Calculated properties

crystal; symmetry; functional; result
MoFe3Al6Si2; P4/nmm; DFT (PBEsol); bulk modulus B 169 GPa
B6S; R-3m; HSE06 hybrid DFT; calculated min. direct gap 2.95 eV
Al3LuO6; Cmcm; r2SCAN meta-GGA; average volume per atom 9.5 Å³/atom
La3B2; P21/m; r2SCAN meta-GGA; "density 5.90 g cm⁻³; cohesion energy 5.10 eV/atom; total DOS at the Fermi energy 0.56 per eV per atom"